DFT results

P-type conduction in Ca₃P₃N₇ (space group P2/c) was studied in HSE06 + SOC, where its Seebeck coefficient at 900 K and a carrier concentration of 1e+18 cm⁻³ equals 756 μV/K, its Seebeck coefficient at 900 K and a carrier concentration of 1e+19 cm⁻³ equals 558 μV/K, its Seebeck coefficient at 900 K and a carrier concentration of 1e+20 cm⁻³ equals 359 μV/K and its Seebeck coefficient at 900 K and a carrier concentration of 1e+21 cm⁻³ equals 163 μV/K.

Conduction electrons in Cu₂MgGeTe₄ (space group I-42m) was studied in r2SCAN + SOC (remark: The undoped crystal's own electrons and holes change the coefficient by 10 μV/K or more up to 10¹⁸ per cm³ at 300 K, up to 10¹⁹ at 600 K and up to 10²⁰ at 900 K, and the second set's often at heavier doping and lower temperature too. Those values hang on the gap, and on giving electrons and holes the same relaxation time. r2SCAN usually makes a gap too narrow. HSE06 gives these bands a gap of 0.71 eV), where its Seebeck coefficient at 900 K and a carrier concentration of 1e+18 cm⁻³ equals 0 μV/K, its Seebeck coefficient at 900 K and a carrier concentration of 1e+19 cm⁻³ equals -60 μV/K, its Seebeck coefficient at 900 K and a carrier concentration of 1e+20 cm⁻³ equals -192 μV/K and its Seebeck coefficient at 900 K and a carrier concentration of 1e+21 cm⁻³ equals -90 μV/K.